{"compound": "bond scission of adsorbed CH₃C(C)CH₃ that gives CH₃C(C)CH₂* and H* on ruthenium (0001)", "method": "rev-vdW-DF2", "remark": "this method missed its lab check", "transition-state energy relative to the adsorbed reactant [eV]": 0.71}
{"compound": "gaseous TeHI", "system": "name: hydridoiodotellurium", "method": "ωB97M-V without VV10//ωB97X-D3(BJ)", "permanent dipole moment (PDM) [D]": 1.06}
{"compound": "(0001) surface of wurtzite CoO bearing 5.7 bridging OH groups per square nanometre, representing cobalt native oxide", "system": "reaction O-H* + HfCl4 → O-HfCl3* + HCl at a full inhibitor layer of acetylacetone (enol) (bound by Hacac + OH* → C5H7O2* + H2O; 2.8 per nm²), 1.40 nm² surface unit cell", "method": "rev-vdW-DF2//r2SCAN+rVV10", "remark": "not checked against measurements; from a constrained structure, not a true saddle; the products lie above the transition state; this method nearly closes the oxide's gap", "energy of the transition state with respect to the separated reactants [eV]": -1.29, "ETS(inhibited) − ETS(uninhibited), each at its best site [eV]": 0.77}
{"compound": "amorphous form of InGaZnO₄", "system": "H atom (neighbours In at 1.79 Å (which has 5 O); nearest O at 2.63 and 2.66 Å) at an O vacancy holding one H (charge -1; as H on metal; the missing O was bonded to 1 In, 1 Ga and 1 Zn; nearest metals In at 1.8 Å, Zn at 1.9 Å, Ga at 2.1 Å, In at 2.7 Å and In at 3.5 Å)", "method": "HSE06 on r2SCAN geometries", "remark": "such values missed their lab check, which had only other elements; a learned potential made the glass; it may ionize in a larger cell; metals trap two of the electrons, and in HSE06 such forms are almost never as stable as charge +1", "²H quadrupole coupling C_Q (eQV_zz/h) [MHz]": 0.060, "ηQ": 0.08}
{"compound": "single-layer MoS₂ with 5.7 adsorbed O atoms per nm²", "system": "surface unit cell of 1.40 nm²", "method": "r2SCAN+rVV10", "remark": "a rebuilt layer, which a real surface needn't reach", "mean Bader charge before the modification, lifted surface S bonded to 4 O of the added atoms [e]": -0.66, "mean Bader charge after the modification, lifted surface S bonded to 4 O of the added atoms [e]": 3.98}
{"compound": "In–N hydrolysis (cluster: In(OH)F(H₂O)-NHIn(OH)₂(H₂O), model for: InN, reagent and solvent: water)", "system": "hydrolytic cleavage in neat water with 3 additional explicit waters", "method": "r2SCAN-D4/SMD//B3LYP-D4", "remark": "this method missed its lab check; the metal has fewer neighbors than in many solids, so may react far more easily than its film; the metal may hold too few waters; ωB97M-V's barriers on metals are below measured ones; forms with a further bridge, which can be much lower, were left out", "maximum Gibbs energy rise from the reactants or any minimum to a later transition state at 25 °C [kJ/mol]": 67.3, "log10 of the reaction rate per bond in 1/s from the Eyring equation for pure water at 25 °C": 1.0}
{"compound": "amorphous In-Ga-Zn oxide (In:Ga:Zn = 1:2:1)", "system": "O atom (bonded to 1 In and 2 Ga at 1.85 to 2.19 Å), defect-free, quenched sample 2", "method": "r2SCAN with semicore states", "remark": "such values missed their lab check; a learned potential made the glass", "¹⁷O NMR quadrupolar coupling parameter C_Q [MHz]": 4.54}
{"compound": "monoclinic HfO₂", "space_group": "P2₁/c, monoclinic", "system": "pair made of C substituting for O and Ti substituting for Hf (CO–TiHf), charge +4, at a 3-fold site of O, C1 symmetry, local vibrational mode: the highest of 3, mainly a stretch of O-C", "method": "r²SCAN", "remark": "its lab check passed, but had no case like this", "harmonic frequency ω [1/cm]": 1346, "harmonic frequency with ¹³C substituted for ¹²C at the defect C atom [1/cm]": 1313, "harmonic vibrational frequency with ¹⁸O substituted for ¹⁶O at an O site 1.29 Å from the defect C atom [1/cm]": 1319}
{"compound": "AlN(10-10), with one NH2 on each top Al and one H on each top N, after adsorbing 8.6 HF per nm²", "system": "0.93 nm² cell", "method": "r2SCAN+rVV10", "remark": "a rebuilt layer, which a real surface needn't reach; from a provisional projection", "⟨ICOHP⟩ of F–Al bonds, added F bound to 1 Al [eV]": -6.77, "mean F-Al bond order (ICOBI) for added F bonded to 1 Al": 0.52}
{"compound": "monoclinic ZrO₂", "system": "Al substituting for Zr (AlZr)", "method": "DD-RSH-CAM", "remark": "this method missed its lab check", "highest stable defect charge state [e]": 1, "lowest stable defect charge state [e]": -1}
{"compound": "bond scission of adsorbed CH₃O that gives HCHO* and H* on cobalt (0001)", "method": "RPBE//rev-vdW-DF2", "transition-state energy relative to the adsorbed reactant [eV]": 1.06}
{"compound": "β-Si₃N₄", "system": "pair made of Mg substituting for Si and O substituting for N (MgSi–ON), charge +1, spin 1, on the N site with 3 Si at a mean 1.74 Å, about C1 symmetry, nucleus: N with 2 Si at 1.73 to 1.74 Å and 1 Mg at 2.01 Å, 3.09 Å from the atom with the most spin", "method": "HSE", "smallest-magnitude principal value of the ¹⁴N hyperfine tensor [MHz]": -6.23, "¹⁴N A-tensor eigenvalue of intermediate magnitude [MHz]": -6.39, "largest-magnitude principal value of the ¹⁴N hyperfine tensor [MHz]": 44.0, "core spin-polarisation contribution to the ¹⁴N Fermi contact term [MHz]": -16.6}